With rev-vdW-DF2//r²SCAN+rVV10, we obtain for octafluorocyclobutane adsorbed on fluorinated rutile SnO2(110), with 4.7 terminal F and 4.7 bridging F per nm² (undissociated, 0.78 molecules/nm²) (remark: not checked against measurements; depends on the slab's thickness) an E_ad (negative values indicate attraction to the surface) of -0.29 eV. With r²SCAN+rVV10, we obtain for SF6 adsorbate on a clean Cu2O(111) substrate (undissociated, 0.81 molecules/nm²) (remark: not checked against measurements; at best metastable, as a reacted form is lower in r2SCAN+rVV10) an E_ad (negative values indicate attraction to the surface) of -0.36 eV. Calculations on CH3F on the mixed aluminum/ruthenium-terminated RuAl (110) surface with optB88-vdW//rev-vdW-DF2 (remark: the same calculation in rev-vdW-DF2 missed its lab check) yield an adsorption energy, with more negative values meaning stronger binding of -0.32 eV and a formation energy (gas-phase references: CH4, HF, H2) of 0.76 eV. With optB88-vdW//rev-vdW-DF2, we obtain for NO on CO-precovered Mo(110) (10.7 CO/nm²) (lateral cell area: 1.12 nm²) (remark: the same calculation in rev-vdW-DF2 missed its lab check on clean surfaces) an adsorption energy, with more negative values meaning stronger binding of -2.39 eV and a ΔE_ads relative to the clean surface (positive = weaker adsorption) of 1.42 eV. Calculations on a SiH3Cl surface species on the mixed Co–Si termination of CoSi(100) with cyclopentadienyl (Cp) preadsorbed at an areal density of 1.9 nm⁻² (lateral cell area: 1.56 nm²) with rev-vdW-DF2 (remark: this method missed its lab check on clean surfaces; it may split as it lands) yield an adsorption energy, with more negative values meaning stronger binding of -1.69 eV. Calculations on Ni(Me-amd)2 adsorbed on Al/Ni-terminated NiAl(110) precovered with 2.4 Me-amd per nm² (1.64 nm² cell, Me-amd: N,N'-dimethylacetamidinate) with RPBE//rev-vdW-DF2 (remark: the same calculation in rev-vdW-DF2 missed its lab check on clean surfaces; an adsorbed state may be short-lived) yield an adsorption energy, with more negative values meaning stronger binding of 3.45 eV. Calculations on NbBr5 adsorbed on the CH3-precovered Si-terminated NbSi2(10-12) surface (6.5 CH3/nm²) (lateral cell area: 1.53 nm²) with rev-vdW-DF2 (remark: this method missed its lab check on clean surfaces; the surface itself rearranges; includes a transfer of charge that depends on the cell, and is probably overstated; it may split as it lands; may include a further rebuilding of the surface) yield an adsorption energy, with more negative values meaning stronger binding of -1.02 eV. Calculations on ZrCp(NMe2)3 adsorbed on hydroxylated β-Ga2O3(010), with 5.8 terminal OH and 5.8 bridging OH per nm² (undissociated, 0.73 molecules/nm²) with r²SCAN+rVV10 (remark: not checked against measurements) yield an E_ad (negative values indicate attraction to the surface) of -1.28 eV. Calculations on SiBr4 adsorbed on Si(111), with one H on each top Si atom (coverage 0.87 per nm², intact) with ωB97M-V//r²SCAN+rVV10 (remark: not checked against measurements) yield an E_ad (negative values indicate attraction to the surface) of -0.42 eV. With HSE06-D3//r²SCAN+rVV10, we obtain for H2O2 adsorbed on bare hexagonal La2O3(0001) (undissociated, 0.83 molecules/nm²) (remark: at best metastable, as a reacted form is lower in r2SCAN+rVV10) an E_ad (negative values indicate attraction to the surface) of -0.94 eV. With r²SCAN+rVV10, we obtain for methanol adsorbed on clean Au(111) (undissociated, 0.86 molecules/nm²) (remark: this method missed its lab check; the real surface's reconstruction is left out) an E_ad (negative values indicate attraction to the surface) of -0.47 eV. With ωB97M-V//r²SCAN+rVV10, we obtain for Hf(NMe2)4 adsorbed on fluorinated monoclinic ZrO2(001), with 7.5 bridging F per nm² (undissociated, 0.93 molecules/nm²) (remark: not checked against measurements) an E_ad (negative values indicate attraction to the surface) of -3.65 eV. With optB88-vdW//rev-vdW-DF2, we obtain for Ru(EtCp)2 adsorbed on Ru(0001) precovered with 3.8 CO per nm² (1.59 nm² cell) (remark: the same calculation in rev-vdW-DF2 missed its lab check on clean surfaces) an adsorption energy, with more negative values meaning stronger binding of -1.81 eV and a ΔE_ads relative to the clean surface (positive = weaker adsorption) of -0.36 eV. With rev-vdW-DF2, we obtain for Al(CH3)2Cl adsorbed on Al-terminated γ-TiAl(110) precovered with 4.4 N(CH3)2 per nm² (lateral cell area: 1.37 nm²) (remark: this method missed its lab check on clean surfaces) an adsorption energy, with more negative values meaning stronger binding of -0.50 eV. With rev-vdW-DF2, we obtain for WF6 adsorbate on a clean TiC(100) substrate (undissociated, 0.82 molecules/nm²) (remark: the same calculation in r2SCAN+rVV10 missed its lab check; at best metastable, as a reacted form is lower in r2SCAN+rVV10) an E_ad (negative values indicate attraction to the surface) of -1.84 eV. With r²SCAN+rVV10//rev-vdW-DF2, we obtain for N2H4 on Cl/Ir(111) at an Cl precoverage of 7.8 atoms/nm² (lateral cell area: 1.03 nm²) (remark: the same calculation in rev-vdW-DF2 missed its lab check on clean surfaces; the layer rearranges into a higher form than its reference, and a lower one may exist; the search may have missed a lower arrangement of the layer) an adsorption energy, with more negative values meaning stronger binding of -2.51 eV and a ΔE_ads relative to the clean surface (positive = weaker adsorption) of -0.52 eV. With r²SCAN+rVV10, we obtain for TaCl5 adsorbed on hydroxylated bixbyite In2O3(111), with 3.4 bridging OH per nm² (coverage 0.56 per nm², intact) (remark: not checked against measurements; a bond of the surface opens) an E_ad (negative values indicate attraction to the surface) of -3.24 eV. Calculations on SiHCl3 adsorbed on Si-terminated C54-TiSi2(111) precovered with 13.2 F per nm² (1.36 nm² cell) with rev-vdW-DF2 (remark: this method missed its lab check on clean surfaces; the surface itself rearranges; the layer rearranges into a lower form than its reference; the search may have missed a lower arrangement of the layer; may include a further rebuilding of the surface; the layer is metastable) yield an adsorption energy, with more negative values meaning stronger binding of -0.38 eV. Calculations on Pt(MeCp)Me3 adsorbed on hydroxylated monoclinic HfO2(001), with 7.6 bridging OH per nm² (undissociated, 0.95 molecules/nm²) with r²SCAN+rVV10 (remark: not checked against measurements) yield an E_ad (negative values indicate attraction to the surface) of -0.86 eV. Calculations on CH3 adsorbed on the Al/Sc-terminated (111) surface of Al3Sc at an acetylacetonate precoverage of 2.5 nm⁻² (2.03 nm² cell, acac: acetylacetonate) with rev-vdW-DF2 (remark: this method missed its lab check on clean surfaces) yield an adsorption energy, with more negative values meaning stronger binding of -1.96 eV. With HSE06-D3//r²SCAN+rVV10, we obtain for Cl2 on the pristine bixbyite Y2O3 (111) surface (undissociated, 0.52 molecules/nm²) (remark: not checked against measurements; at best metastable, as a reacted form is lower in r2SCAN+rVV10) an E_ad (negative values indicate attraction to the surface) of -0.92 eV. Calculations on NH2 adsorbed on α-cristobalite SiO2(101) with 4.9 OCH3 per nm² (coverage 0.61 per nm², intact) with RPBE-D3//r²SCAN+rVV10 (remark: not checked against measurements; at best metastable, as a reacted form is lower in r2SCAN+rVV10) yield an E_ad (negative values indicate attraction to the surface) of -0.29 eV. Calculations on Ti(NMe2)4 adsorbed on bare Si0.5Ge0.5(100), with buckled dimers (p(2×2)) (coverage 0.82 per nm², intact) with RPBE-D3//r²SCAN+rVV10 (remark: the same calculation in r2SCAN+rVV10 missed its lab check; partly dissociated, with a bond stretched by over 18%; one random arrangement of the alloy) yield an E_ad (negative values indicate attraction to the surface) of -2.47 eV. With RPBE//rev-vdW-DF2, we obtain for CH3CH(CH3)NCHCH3 on the mixed cobalt/silicon-terminated CoSi2 (110) surface (remark: the same calculation in rev-vdW-DF2 missed its lab check) an adsorption energy, with more negative values meaning stronger binding of -0.44 eV and a formation energy (gas-phase references: CH4, NH3, H2) of 4.79 eV. With r²SCAN+rVV10//rev-vdW-DF2, we obtain for CH3Cl on Al/Cu-terminated η2-CuAl(001) (axis setting b < c < a) (remark: the same calculation in rev-vdW-DF2 missed its lab check) an adsorption energy, with more negative values meaning stronger binding of -0.49 eV and a formation energy (gas-phase references: CH4, HCl, H2) of 0.45 eV. Calculations on GaN(0001) with OH on three of every four top Ga atoms and H2O on the fourth, with adsorbed SiHCl3 (undissociated, 0.95 molecules/nm²) with ωB97M-V//r²SCAN+rVV10 (remark: not checked against measurements; the slab has an unscreened polarization field; the surface is metastable, as it has a lower form; at best metastable, as a reacted form is lower in r2SCAN+rVV10) yield an E_ad (negative values indicate attraction to the surface) of -0.42 eV. Calculations on AlBr2Cl adsorbed on Al-terminated D023-ZrAl3(110) with r²SCAN+rVV10//rev-vdW-DF2 (remark: the same calculation in rev-vdW-DF2 missed its lab check) yield an adsorption energy, with more negative values meaning stronger binding of -2.40 eV and a formation energy w.r.t. Al(s) + HBr(g) + HCl(g) + H2(g) of -5.52 eV. Calculations on H2O2 adsorbed on Rh(111) precovered with 1.9 (Cp) per nm² (1.57 nm² cell) with r²SCAN+rVV10//rev-vdW-DF2 (remark: the same calculation in rev-vdW-DF2 missed its lab check on clean surfaces; the slab's lower magnetic state isn't used) yield an adsorption energy, with more negative values meaning stronger binding of -0.85 eV. Calculations on SiMe3Cl adsorbed on fluorinated α-Al2O3(1-102), with 8.2 terminal F and 8.2 bridging F per nm² (undissociated, 0.82 molecules/nm²) with r²SCAN+rVV10 (remark: not checked against measurements; the surface is metastable, as it has a lower form; a bond of the surface opens) yield an E_ad (negative values indicate attraction to the surface) of -1.22 eV. Calculations on Si2H6 adsorbate on a clean In0.5Ga0.5As(110) substrate (undissociated, 0.69 molecules/nm²) with RPBE-D3//r²SCAN+rVV10 (remark: the same calculation in r2SCAN+rVV10 missed its lab check; the alloy is an ordered stand-in) yield an E_ad (negative values indicate attraction to the surface) of -0.44 eV. With rev-vdW-DF2//r²SCAN+rVV10, we obtain for MgCp2 adsorbed on fluorinated anatase TiO2(101), with 5.2 terminal F and 5.2 bridging F per nm² (coverage 0.86 per nm², intact) (remark: not checked against measurements; partly dissociated, with a bond stretched by over 18%; the gap nearly closes, so it's sensitive to the cell and method) an E_ad (negative values indicate attraction to the surface) of -1.23 eV. With rev-vdW-DF2, we obtain for AlH3(N(CH3)3) adsorbed on Al-terminated Al3Ta(110) precovered with 5.7 I per nm² (lateral cell area: 1.4 nm²) (remark: this method missed its lab check on clean surfaces; the layer rearranges into a higher form than its reference, and a lower one may exist; an adsorbed state may be short-lived) an adsorption energy, with more negative values meaning stronger binding of -1.66 eV.